First-principles data

Q: What does r2SCAN+rVV10 give for polar orthorhombic (Pca21) HfO2 with Sc on 6.25% of the cation sites and compensating vacancies on 1.56% of the O sites (clamped to the polar phase's (001) plane at -2% biaxial strain, in its own lowest orientation, one quasi-random Hf30Sc2O63 cell)?
A: The ECN of Sc is 6.2, the mean bond length around Sc is 2.133 Å, the ECN of Hf is 6.7, the mean bond length around Hf is 2.125 Å, the ECN of O is 3.4 and the mean bond length around O is 2.125 Å.